Relaxed structures from a DFT study of these cases:
- an O vacancy with added H near the interface of amorphous Al2O3 on amorphous InGaZnO4
- an O vacancy near the interface of amorphous Al2O3 on amorphous InGaZnO4

They can include metastable forms and reference structures, such as a clean host or a free molecule. Learned potentials proposed many of the starting structures, and made any amorphous part.

A periodic cell (Al52Ga20HIn20O157Zn20, charge +1), relaxed in r2SCAN:
270
Lattice="11 0 0 0 11 0 0 0 25.6374" pbc="T T T"
Ga 8.382 3.834 0.012
O 7.449 9.603 0.219
O 10.961 10.118 0.267
In 2.688 3.826 0.51
O 5.744 7.137 0.525
O 1.258 7.455 0.507
Zn 3.582 0.335 0.701
In 9.347 8.84 0.848
In 3.649 7.439 1.023
O 5.78 3.218 1.121
Ga 5.741 5.256 1.064
In 0.026 6.06 1.295
Zn 1.297 9.293 1.275
O 3.89 5.347 1.357
O 3.159 9.499 1.516
Zn 7.051 10.847 1.545
Zn 10.729 3.036 1.625
O 0.002 1.164 1.75
O 3.121 2.096 1.673
O 8.844 3.655 1.855
O 5.184 0.16 2.111
O 1.036 4.38 2.088
Ga 5.54 1.956 2.385
O 8.754 10.132 2.574
O 9.625 6.913 2.672
O 6.497 5.501 2.845
Ga 10.331 0.046 3.011
O 7.241 1.401 3.044
Zn 8.486 5.338 3.074
O 4.435 7.619 3.064
O 0.391 9.483 3.288
O 1.246 6.672 3.435
Ga 2.784 1.9 3.458
Zn 8.673 2.553 3.535
In 4.192 9.764 3.451
O 4.627 2.536 3.895
Zn 5.106 4.585 3.943
Ga 1.482 4.81 3.861
Ga 10.775 7.742 3.891
O 2.808 0.238 4.164
O 1.574 2.936 4.327
Zn 3.03 7.002 4.255
In 6.16 7.298 4.293
O 6.09 9.381 4.34
In 7.624 10.755 4.416
O 9.877 1.146 4.469
O 9.345 4.106 4.48
O 3.301 5.059 4.501
Zn 1.492 9.952 4.893
O 2.981 8.721 5.102
O 7.943 6.768 5.177
O 6.304 3.996 5.415
Zn 10.908 3.022 5.509
Ga 5.568 2.314 5.572
O 0.873 4.938 5.73
O 10.714 7.991 5.67
O 6.694 0.948 5.921
O 8.806 10.003 5.909
In 8.265 4.852 6.073
O 5.072 6.75 6.089
In 2.708 3.974 6.317
O 4.009 2.224 6.549
Zn 0.357 6.476 6.741
In 8.769 8.094 6.746
O 0.931 10.638 6.668
In 9.901 0.505 6.822
In 3.94 8.259 6.921
Zn 2.62 0.842 7.005
O 9.627 2.622 7.043
O 1.36 2.514 7.086
O 4.244 10.352 7.281
O 9.505 6.132 7.434
Zn 5.593 5.441 7.464
O 1.82 7.593 7.593
In 6.435 10.781 7.683
O 7.009 8.735 7.826
O 3.952 4.446 7.925
O 7.324 4.456 7.886
Ga 0.875 9.194 7.858
O 8.399 0.407 8.383
O 10.163 8.841 8.447
In 7.999 2.557 8.543
Ga 4.317 2.682 8.505
O 5.985 1.854 8.567
In 0.205 3.068 8.739
O 3.25 1.143 9.02
Zn 8.532 5.51 9.075
O 4.182 8.302 9.051
O 10.903 1.013 9.214
Ga 3.867 10.207 9.168
O 5.867 6.107 9.343
O 1.953 9.734 9.317
Zn 2.273 7.559 9.579
O 9.435 3.814 9.652
In 6.278 8.152 9.685
O 5.633 10.408 9.877
Zn 1.581 0.528 9.983
O 1.631 3.896 10.003
Ga 9.988 7.921 10.071
O 8.311 7.08 10.226
O 4.488 3.397 10.349
In 9.353 0.217 10.367
Ga 4.689 5.26 10.438
O 0.485 6.937 10.388
Zn 5.977 1.347 10.514
O 7.894 1.74 10.642
O 3.181 6.378 10.812
Ga 2.832 3.01 11.169
O 9.741 9.375 11.234
O 2.116 1.39 11.595
In 1.186 5.338 11.604
In 9.137 3.03 11.713
O 3.405 9.357 11.807
Zn 7.514 6.395 11.994
Ga 4.207 7.508 12.005
O 5.908 8.46 11.988
O 5.406 5.918 12.092
O 5.192 1.244 12.249
O 10.1 1.018 12.315
O 10.965 3.665 12.316
Zn 5.04 10.338 12.281
O 8.13 4.675 12.459
O 2.807 4.186 12.563
Ga 0.855 1.276 12.905
Ga 9.812 9 13.044
O 8.32 7.835 13.244
Ga 2.295 9.178 13.29
O 0.551 8.338 13.386
Zn 4.329 4.853 13.475
O 3.225 7.402 13.527
O 0.554 5.65 13.626
Ga 5.992 2.026 13.662
O 7.866 2.231 13.727
Ga 6.697 8.506 13.793
O 1.513 10.815 13.844
O 5.891 3.827 14.027
Al 0.023 4.038 14.103
Al 7.732 4.134 14.088
O 6.292 10.265 14.06
O 0.623 2.334 14.385
O 9.542 10.093 14.504
Al 0.666 7.039 14.608
In 9.384 1.212 14.828
O 9.395 3.871 14.903
O 7.447 5.664 15.046
O 3.082 9.303 15.103
O 5.733 7.681 15.243
O 4.127 5.753 15.347
Al 3.625 7.576 15.329
O 5.371 1.51 15.371
O 10.217 7.338 15.554
Al 1.911 10.526 15.596
O 1.965 6.826 15.743
Al 6.239 10.998 15.672
O 3.051 3.442 15.762
Al 5.822 5.796 15.854
O 0.679 4.313 15.983
Al 8.665 6.58 16.008
Al 9.835 9.084 15.957
Al 1.355 2.575 16.089
Al 2.454 5.103 16.079
O 7.887 0.403 16.229
O 2.198 1.068 16.304
O 8.202 8.349 16.307
Al 4.611 2.838 16.36
O 0.435 9.788 16.374
O 10.52 1.991 16.623
Al 9.785 3.682 16.734
O 5.742 4.194 16.792
O 5.553 9.827 16.788
Al 6.541 8.306 16.93
O 8.946 5.272 17.199
O 8.074 2.92 17.27
O 3.966 7.735 17.298
O 6.678 6.475 17.387
Al 7.288 4.446 17.639
O 2.736 10.261 17.711
Al 7.926 1.251 17.789
Al 4.193 9.399 17.825
O 4.284 1.996 17.866
O 2.524 5.283 17.861
Al 2.626 1.144 18.134
O 1.553 2.715 18.076
Al 0.99 9.705 18.089
Al 2.733 6.956 18.338
O 1.393 8.05 18.518
O 6.504 0.612 18.628
O 10.311 3.648 18.59
Al 10.888 1.916 18.652
Al 1.177 4.412 18.718
O 6.818 8.597 18.697
O 10.246 9.212 18.65
O 0.891 0.353 18.831
O 9.329 0.941 18.808
O 0.132 5.857 18.896
Al 7.255 6.898 19.154
Al 9.486 5.194 19.293
Al 10.755 7.553 19.29
Al 5.106 1.586 19.4
O 7.544 4.827 19.362
O 8.986 6.965 19.403
O 4.606 9.419 19.597
Al 9.524 10.435 19.695
Al 6.437 10.046 19.772
O 3.359 0.996 19.88
O 3.387 6.875 20.01
O 5.927 6.447 20.256
O 5.959 2.874 20.362
O 1.84 4.444 20.448
O 0.489 2.079 20.492
O 8.034 10.273 20.527
Al 1.049 0.356 20.714
Al 6.133 4.689 20.744
Al 4.911 7.865 20.688
O 5.569 0.394 20.842
O 2.121 9.883 20.758
Al 3.808 10.57 20.948
O 0.333 7.505 20.993
O 9.756 4.985 21.125
Al 3.007 5.585 21.144
O 10.521 10.511 21.095
O 6.293 8.826 21.423
Al 1.316 3.143 21.582
O 4.4 4.605 21.586
Al 1.845 8.321 21.633
Al 6.534 1.678 21.707
Al 0.173 5.916 21.949
O 3.714 8.435 21.948
O 8.234 2.189 21.952
Al 8.772 3.899 22.121
Al 7.67 9.669 22.145
O 7.232 4.81 22.223
O 2.02 6.441 22.409
O 1.113 0.572 22.528
O 2.721 2.577 22.566
O 0.518 4.221 22.702
O 3.903 0.02 22.773
Al 4.218 3.442 22.915
Al 10.673 10.42 22.869
O 7.05 0.161 23.02
O 9.197 9.195 22.991
O 5.668 2.447 23.058
O 5.249 6.476 23.245
O 1.007 9.028 23.206
Al 2.536 0.973 23.392
Al 4.364 7.899 23.484
Al 6.746 5.798 23.629
O 10.738 6.672 23.571
Al 8.595 1.662 23.696
O 9.312 3.456 23.769
H 1.629 9.424 23.835
Al 5.407 10.867 23.77
Al 9.416 7.742 24.013
O 9.994 0.646 24.053
O 7.709 7.249 24.073
O 5.423 9.137 24.185
Al 10.993 4.118 24.414
Al 1.535 6.781 24.355
O 3.083 7.639 24.59
O 4.194 3.57 24.666
O 2.075 0.588 25.03
Al 5.739 2.564 25.011
O 1.463 5.107 24.983
O 5.1 0.88 25.148
O 7.577 2.165 25.085
O 6.848 4.814 25.129
Al 6.614 8.258 25.171
O 0.446 2.682 25.378
Al 0.31 0.85 25.535
O 9.864 5.022 25.559

A periodic cell (Al52Ga20HIn20O157Zn20, charge +1), relaxed in r2SCAN:
270
Lattice="11 0 0 0 11 0 0 0 25.6374" pbc="T T T"
Ga 8.33 3.835 0.026
O 10.902 10.192 0.279
In 2.615 3.885 0.454
O 5.772 7.124 0.528
O 1.222 7.642 0.508
Zn 3.53 0.488 0.726
Zn 6.652 10.977 0.798
In 9.364 8.86 0.892
In 3.644 7.478 0.984
O 5.773 3.225 1.12
Ga 5.696 5.253 1.071
Zn 1.349 9.466 1.195
O 3.852 5.37 1.323
In 0.202 6.122 1.367
O 3.218 9.616 1.452
O 0.035 1.226 1.733
O 3.066 2.186 1.664
Zn 10.721 3.078 1.679
O 8.863 3.748 1.822
O 5.309 0.238 2.149
O 1.043 4.393 2.154
Ga 5.682 2.027 2.464
O 8.758 10.193 2.49
O 9.685 6.991 2.651
O 6.484 5.517 2.83
Ga 10.322 0.077 2.947
O 4.396 7.657 3.007
Zn 8.501 5.468 3.091
O 7.294 1.62 3.233
O 0.42 9.551 3.286
O 1.244 6.704 3.433
In 4.17 9.806 3.409
Ga 2.804 1.977 3.453
Zn 8.764 2.68 3.606
O 4.63 2.586 3.893
Ga 1.508 4.851 3.918
Ga 10.797 7.836 3.893
Zn 5.12 4.607 3.973
O 2.823 0.291 4.1
Zn 3.024 7.051 4.236
In 7.487 10.744 4.167
In 6.11 7.303 4.275
O 10.003 1.236 4.397
O 1.636 2.996 4.403
O 5.991 9.369 4.377
O 9.44 4.25 4.464
O 3.33 5.125 4.524
Zn 1.507 10.061 4.895
O 7.927 6.77 5.1
O 2.952 8.769 5.069
O 6.336 4.014 5.415
Ga 5.59 2.331 5.567
Zn 10.996 3.139 5.6
O 8.748 9.981 5.636
O 10.7 8.044 5.677
O 6.655 0.906 5.838
O 0.935 5.019 5.788
In 8.289 4.882 6.068
O 5.069 6.801 6.1
In 2.763 4.033 6.371
In 9.802 0.562 6.455
O 4.044 2.27 6.582
In 8.728 8.146 6.647
O 0.872 10.727 6.656
Zn 0.346 6.55 6.77
In 3.896 8.312 6.892
O 9.632 2.66 6.962
Zn 2.603 0.929 7.078
O 1.387 2.586 7.15
O 4.185 10.41 7.243
O 9.483 6.231 7.431
Zn 5.628 5.503 7.479
O 1.772 7.708 7.599
In 6.404 10.791 7.588
O 7.051 8.773 7.807
O 7.345 4.481 7.872
Ga 0.842 9.318 7.886
O 4.015 4.489 7.958
O 8.441 0.431 8.117
In 8.05 2.558 8.492
Ga 4.39 2.717 8.544
O 6.051 1.862 8.572
O 10.132 9.022 8.565
In 0.241 3.058 8.835
O 4.19 8.354 9.008
O 3.29 1.184 9.08
Zn 8.544 5.515 9.077
Ga 3.89 10.262 9.138
O 1.969 9.794 9.328
O 5.899 6.152 9.35
O 10.966 1.091 9.49
O 9.414 3.784 9.624
Zn 2.299 7.637 9.571
In 6.288 8.192 9.68
O 5.698 10.409 9.761
O 1.732 3.912 9.986
In 9.352 10.934 9.954
Ga 10.012 7.907 10.109
Zn 1.648 0.511 10.162
O 8.341 7.084 10.229
O 4.56 3.431 10.359
O 0.526 6.95 10.352
Zn 6.1 1.25 10.514
Ga 4.72 5.295 10.452
O 8.049 1.499 10.566
O 3.224 6.45 10.788
Ga 2.904 3.014 11.178
O 9.798 9.391 11.262
In 1.271 5.372 11.569
O 2.183 1.427 11.722
In 9.154 2.846 11.714
O 3.381 9.403 11.86
Zn 7.546 6.312 11.981
Ga 4.227 7.556 12.01
O 5.896 8.529 11.952
O 10.935 3.744 12.134
O 5.449 5.968 12.09
O 5.239 1.257 12.218
O 8.123 4.556 12.385
Zn 4.994 10.37 12.408
O 2.89 4.266 12.494
O 10.154 1.156 12.785
Ga 0.974 1.331 13.099
Ga 9.816 8.959 13.064
O 8.312 7.787 13.188
O 0.566 8.301 13.407
Ga 2.29 9.172 13.354
Zn 4.345 4.924 13.492
O 3.26 7.391 13.536
O 0.652 5.612 13.645
Ga 5.951 2.068 13.672
O 7.811 2.228 13.766
Ga 6.707 8.479 13.761
Al 10.996 4.026 13.88
O 5.883 3.865 14.024
O 1.529 10.807 13.957
Al 7.761 4.104 14.056
O 6.268 10.235 14.057
O 1.012 2.668 14.34
O 9.499 9.971 14.54
Al 0.686 6.998 14.635
In 9.325 1.1 14.795
O 9.484 3.912 14.83
O 7.474 5.626 15.021
O 3.103 9.274 15.136
O 5.755 7.657 15.218
Al 3.657 7.549 15.346
O 5.336 1.489 15.364
O 4.152 5.74 15.375
O 10.226 7.265 15.566
Al 1.942 10.486 15.705
Al 6.209 10.975 15.665
Al 5.855 5.731 15.844
O 1.989 6.799 15.762
O 3.075 3.454 15.859
Al 8.671 6.516 16.029
Al 9.843 9.008 15.992
Al 1.385 2.59 16.113
O 7.859 0.323 16.226
Al 2.494 5.102 16.155
O 2.211 1.066 16.336
O 8.216 8.279 16.333
O 10.54 1.94 16.427
Al 4.61 2.797 16.406
O 0.707 4.313 16.418
O 0.435 9.73 16.408
Al 9.853 3.63 16.688
O 5.769 4.133 16.79
O 5.541 9.799 16.78
Al 6.537 8.27 16.908
O 8.103 2.825 17.204
O 8.93 5.181 17.19
O 3.982 7.712 17.305
O 6.676 6.44 17.36
Al 7.317 4.327 17.623
O 2.708 10.218 17.693
Al 7.943 1.178 17.778
Al 4.186 9.374 17.819
O 4.286 1.946 17.902
O 2.616 5.271 17.927
Al 0.97 9.641 18.128
Al 2.619 1.104 18.174
O 1.533 2.613 18.173
Al 2.768 6.942 18.375
Al 1.126 4.393 18.521
O 1.391 7.989 18.529
O 6.506 0.573 18.631
O 10.263 3.543 18.598
O 6.809 8.559 18.677
O 10.223 9.138 18.654
O 9.349 0.871 18.801
Al 10.899 1.868 18.782
O 0.078 5.802 18.811
O 0.857 0.27 18.901
Al 7.232 6.853 19.114
O 7.518 4.722 19.342
Al 9.463 5.114 19.26
Al 10.728 7.473 19.264
Al 5.095 1.511 19.43
O 8.952 6.885 19.383
O 4.597 9.376 19.582
Al 6.42 10.005 19.732
Al 9.543 10.366 19.719
O 3.361 0.904 19.896
O 3.413 6.851 20.034
O 5.924 6.393 20.227
O 5.937 2.807 20.395
O 1.758 4.442 20.409
O 8.018 10.249 20.496
O 0.428 1.978 20.587
Al 6.099 4.633 20.69
Al 4.906 7.808 20.693
Al 0.988 0.247 20.784
O 2.073 9.808 20.758
O 5.564 0.33 20.859
O 0.289 7.417 20.953
Al 3.772 10.457 20.97
O 9.753 4.908 21.096
Al 2.955 5.551 21.117
O 10.481 10.354 21.179
O 6.292 8.769 21.406
Al 1.29 3.138 21.538
O 4.357 4.563 21.572
Al 6.526 1.632 21.736
Al 1.747 8.29 21.695
Al 0.164 5.863 21.906
O 3.718 8.492 21.925
O 8.235 2.18 22.01
Al 8.735 3.901 22.103
Al 7.6 9.697 22.091
O 7.181 4.763 22.175
O 2.004 6.438 22.386
O 2.673 2.509 22.515
O 1.107 0.406 22.58
O 0.536 4.184 22.713
O 3.877 0.022 22.806
Al 4.16 3.378 22.873
O 6.981 0.15 22.995
Al 10.784 10.211 22.987
O 5.644 2.428 23.081
O 5.238 6.523 23.168
O 9.03 9.365 23.164
O 0.956 8.774 23.273
Al 2.486 0.936 23.397
Al 4.322 7.921 23.456
Al 6.656 5.718 23.563
O 10.644 6.483 23.552
Al 8.674 1.716 23.719
Al 5.368 10.849 23.733
O 9.25 3.581 23.82
H 8.694 9.637 24.042
O 10.034 0.678 24.074
O 7.707 7.058 24.134
O 5.419 9.123 24.184
Al 1.417 7.136 24.265
Al 10.961 4.307 24.39
O 4.113 3.51 24.637
O 3.119 7.588 24.61
Al 9.371 6.87 24.678
Al 5.742 2.641 24.986
O 6.718 4.673 25.043
O 2.045 0.783 25.072
O 7.597 2.107 25.116
O 1.338 5.307 25.092
Al 6.627 8.175 25.091
O 5.216 0.837 25.197
O 0.316 2.851 25.399
Al 0.261 0.95 25.523
O 9.668 5.318 25.572
O 7.545 9.57 25.622

A periodic cell (Al52Ga20In20O157Zn20, charge +2), relaxed in r2SCAN:
269
Lattice="11 0 0 0 11 0 0 0 25.6374" pbc="T T T"
O 7.569 9.366 0.214
O 0.275 9.981 0.349
In 2.56 3.931 0.484
O 5.764 7.166 0.575
Zn 3.402 0.57 0.664
Zn 6.448 10.704 0.838
Ga 5.686 5.287 1.021
In 3.68 7.56 1.016
O 5.802 3.176 1.119
O 1.517 7.757 1.137
In 9.396 9.02 1.141
O 9.145 4.398 1.268
O 3.846 5.404 1.26
In 0.151 6.163 1.285
Zn 10.708 3.108 1.473
O 10.796 1.193 1.627
O 3.4 9.831 1.574
O 2.975 2.199 1.658
Zn 1.53 9.627 1.855
O 0.918 4.421 2.238
O 5.693 0.246 2.461
Ga 5.986 2.078 2.528
O 9.664 7.256 2.558
O 8.838 10.275 2.704
O 6.487 5.531 2.782
Zn 8.479 5.543 2.877
Ga 10.345 0.251 3.129
O 4.426 7.716 3.059
O 7.601 1.805 3.336
Ga 2.965 2.032 3.471
O 0.429 9.688 3.459
In 4.29 9.877 3.537
O 1.153 6.703 3.638
O 4.783 2.624 3.864
Zn 5.114 4.677 3.955
Ga 1.425 4.854 3.985
Ga 10.757 7.882 3.957
Zn 8.975 2.763 4.051
O 2.896 0.351 4.15
Zn 2.982 7.11 4.224
O 9.411 4.531 4.308
In 6.129 7.337 4.324
In 7.471 10.836 4.266
O 1.789 3.02 4.436
O 3.323 5.185 4.52
O 10.256 1.356 4.613
O 6.036 9.398 4.583
Zn 1.597 10.132 5.022
O 7.98 6.954 5.118
O 3.014 8.818 5.112
O 6.374 4.151 5.412
Ga 5.686 2.454 5.604
Zn 0.268 2.872 5.705
O 10.726 8.121 5.732
O 8.785 10.142 5.769
O 6.736 1.025 5.911
O 0.924 4.938 5.883
In 8.341 5.067 6.021
O 5.113 6.797 6.138
In 2.853 4.119 6.384
O 4.135 2.355 6.583
In 8.784 8.26 6.726
In 9.902 0.519 6.817
Zn 0.392 6.569 6.752
O 0.966 10.751 6.752
In 3.998 8.346 6.917
O 9.757 2.662 7.036
Zn 2.767 0.927 7.09
O 1.567 2.572 7.211
O 4.27 10.454 7.29
O 9.52 6.289 7.419
Zn 5.704 5.519 7.503
O 1.866 7.689 7.596
In 6.499 10.869 7.677
O 7.443 4.52 7.837
O 7.064 8.828 7.841
Ga 0.923 9.281 7.908
O 4.066 4.54 8.021
O 8.477 0.472 8.401
O 10.209 8.966 8.508
O 6.094 1.921 8.592
In 8.1 2.631 8.55
Ga 4.431 2.751 8.553
In 0.285 3.1 8.774
O 4.269 8.374 9.035
O 3.36 1.218 9.11
Zn 8.588 5.612 9.057
Ga 3.958 10.28 9.189
O 10.977 1.086 9.341
O 2.045 9.808 9.339
O 5.999 6.162 9.383
O 9.524 3.909 9.636
Zn 2.37 7.68 9.582
In 6.355 8.231 9.718
O 5.728 10.465 9.865
Zn 1.664 0.567 10.054
O 1.683 3.886 10.065
Ga 10.063 8.016 10.124
O 8.403 7.149 10.257
In 9.422 0.273 10.448
O 4.588 3.433 10.387
Ga 4.78 5.296 10.431
O 0.597 7.068 10.419
Zn 6.097 1.377 10.558
O 8.005 1.82 10.663
O 3.266 6.43 10.764
Ga 2.93 2.994 11.181
O 9.836 9.437 11.357
In 1.381 5.451 11.55
O 2.172 1.409 11.681
In 9.269 3.178 11.685
O 3.4 9.335 11.841
Zn 7.539 6.356 11.976
Ga 4.255 7.521 12.032
O 5.93 8.491 11.974
O 5.438 5.948 12.105
O 5.211 1.242 12.244
O 10.161 1.254 12.388
O 10.821 4.351 12.389
O 7.977 4.58 12.412
Zn 5.022 10.341 12.353
O 2.861 4.237 12.501
Ga 0.934 1.255 13.013
Ga 9.834 8.856 13.141
O 8.313 7.742 13.241
Ga 2.258 9.068 13.287
Zn 4.34 4.878 13.463
O 3.21 7.338 13.526
O 0.542 8.091 13.461
Ga 5.935 2.021 13.705
O 7.803 2.202 13.836
Ga 6.715 8.457 13.806
O 1.374 10.681 13.835
O 5.842 3.814 14.052
Al 0.049 4.111 14.12
Al 7.713 4.085 14.085
O 6.264 10.213 14.051
O 0.827 2.535 14.296
O 1.196 5.413 14.364
O 9.486 9.933 14.583
In 9.231 1.027 14.807
O 9.429 3.969 14.863
Al 0.722 7.011 14.886
O 7.384 5.586 15.049
O 3.116 9.29 15.036
O 5.673 7.621 15.19
O 4.056 5.709 15.316
Al 3.694 7.57 15.326
O 5.273 1.441 15.372
Al 1.88 10.416 15.582
O 10.176 7.213 15.682
Al 6.143 10.928 15.664
O 2.953 3.372 15.774
Al 5.75 5.652 15.837
Al 2.35 5.06 15.919
Al 1.287 2.469 16.093
Al 8.59 6.45 16.058
O 2.033 7.005 16.059
Al 9.744 8.975 16.142
O 7.787 0.246 16.243
O 2.158 0.964 16.253
O 8.091 8.214 16.288
O 0.434 9.627 16.314
O 10.414 1.83 16.373
Al 4.486 2.749 16.38
O 0.553 4.152 16.45
Al 9.739 3.534 16.707
O 5.647 4.078 16.79
O 5.493 9.764 16.782
Al 6.42 8.191 16.916
O 7.985 2.77 17.197
O 8.842 5.107 17.222
O 4.063 7.689 17.293
O 6.589 6.361 17.357
Al 7.204 4.282 17.616
O 2.666 10.136 17.67
Al 7.843 1.125 17.774
O 2.533 5.178 17.755
Al 4.159 9.344 17.834
O 4.194 1.885 17.883
Al 2.61 6.899 18.038
Al 0.919 9.569 18.025
Al 2.555 0.999 18.122
O 1.433 2.456 18.087
Al 1.081 4.278 18.397
O 10.054 9.049 18.4
O 1.281 7.949 18.538
O 6.417 0.515 18.646
O 10.173 3.416 18.577
O 6.732 8.48 18.686
O 0.774 0.133 18.849
O 9.263 0.783 18.759
Al 10.825 1.755 18.785
O 0.034 5.694 18.792
Al 7.149 6.756 19.107
Al 9.406 4.995 19.241
Al 10.618 7.375 19.197
O 7.405 4.684 19.335
Al 5.014 1.457 19.416
O 8.878 6.792 19.359
O 4.546 9.349 19.593
Al 9.428 10.241 19.602
Al 6.358 9.944 19.747
O 3.298 0.817 19.869
O 3.225 6.872 19.875
O 1.851 4.161 20.168
O 5.801 6.325 20.217
O 5.884 2.755 20.376
O 0.393 1.806 20.546
O 7.948 10.191 20.49
Al 4.834 7.759 20.633
Al 0.929 0.066 20.727
Al 6.057 4.579 20.696
O 2.063 9.658 20.731
Al 2.944 5.366 20.843
O 5.516 0.293 20.905
O 0.171 7.387 20.89
O 9.712 4.731 21.019
O 10.402 10.225 21.031
Al 3.723 10.404 20.958
Al 1.93 7.886 21.166
Al 1.317 2.988 21.39
O 6.206 8.702 21.376
O 4.332 4.505 21.559
Al 6.468 1.639 21.699
Al 0.156 5.753 21.82
O 3.673 8.286 21.904
O 1.957 6.222 22.01
O 8.158 2.168 22.143
Al 7.553 9.534 22.077
Al 8.7 3.915 22.2
O 7.106 4.758 22.188
O 2.668 2.352 22.415
O 0.995 0.212 22.546
O 0.599 4.02 22.57
Al 10.535 10.118 22.842
O 3.802 10.878 22.799
Al 4.078 3.307 22.867
O 8.959 9.055 22.96
O 7.022 0.059 23.059
O 5.53 2.273 23.094
Al 2.386 0.817 23.309
O 10.312 6.043 23.331
O 5.123 6.529 23.525
O 0.324 8.666 23.506
Al 6.649 5.777 23.576
Al 4.139 7.941 23.552
Al 8.361 1.237 23.7
Al 5.314 10.821 23.716
Al 9.626 7.571 23.781
O 9.209 3.841 23.916
O 9.874 0.427 24.109
O 7.773 7.067 24.107
Al 10.977 4.274 24.18
O 5.428 9.11 24.178
O 4.019 3.408 24.644
O 2.845 8.157 24.707
O 1.986 0.738 24.99
Al 5.645 2.56 25.012
O 6.625 4.671 25.019
Al 6.645 8.096 25.03
O 7.514 2.046 25.057
Al 1.053 8.435 25.084
O 0.202 2.717 25.226
O 5.175 0.732 25.261
O 1.065 5.173 25.283
Al 0.211 0.864 25.442
Ga 8.209 3.759 25.464
O 10.217 7.582 25.509
